| Compound | Symmetry | Theory | Result |
|---|---|---|---|
| MoOF | P3m1 | HSE06 | max. abs. magnetic moment per Mo atom (within atomic spheres) 1.72 Bohr magnetons |
| SrIrF6·2H2O | P21/c | HSE06 | max. abs. magnetic moment per Ir atom (within atomic spheres) 0.53 Bohr magnetons |
| ordered Hf0.8Ti0.2N | I4/m | HSE06 | max. abs. magnetic moment per Ti atom (within atomic spheres) 0.46 Bohr magnetons |
| Tl3In3VBr8 | R-3m | HSE06 | max. abs. magnetic moment per V atom (within atomic spheres) 2.62 Bohr magnetons |